formula	system	method	remark	surface energy σ [J/m²]	experimental value
body-centered tetragonal indium (101)	slab thickness = 16.2 Å	MACE-MPA-0 (machine-learned potential)	doubtful	0.31	In (I4/mmm): mean surface energy 0.674 J/m² (high temperature, near melting point)
cubic nickel diphosphide (001)	slab thickness = 5.4 Å	WC	doubtful: it includes the strain energy of another functional's geometry	1.30	-